formula	system	functional	remark	ΔEB(O 1s, initial state) with respect to the pristine-film O average [eV]	initial-state O 1s core-level binding energy shift relative to the same atom in the defect-free structure [eV]
amorphous form of InGaZnO4	O atom (bonded to 1 In, 1 Ga and 1 Zn; 3.32 Å from the defect) at an O vacancy holding one H (charge +1; as H on metal; the missing O was bonded to 2 In and 2 Zn; nearest metals Zn at 1.9 Å, In at 2.0 Å, In at 2.4 Å, Zn at 2.5 Å and Zn at 3.8 Å)	r²SCAN	not checked against measurements; a learned potential made the glass; without the cell's charged background, about 0.2 eV higher per unit of positive charge; with the core hole its sign may differ	-0.17	0.07